* thermal Ni ALD on Ni(111) with Cp2Ni dosed before N2O, doses: 10 Pa for 2 s then 100 Pa for 10 s, with 5 s purges: a mean-field microkinetic model on optB88-vdW//rev-vdW-DF2 (worse than guessing on published processes) (remark: this model missed its lab check; the model has no sink for the precursor's carbon, so any that stays limits growth; self-limited growth) net growth per cycle (GPC) of Ni at 300 °C 2.0 atoms/nm², net growth per cycle (GPC) of Ni at 400 °C 2.5 atoms/nm²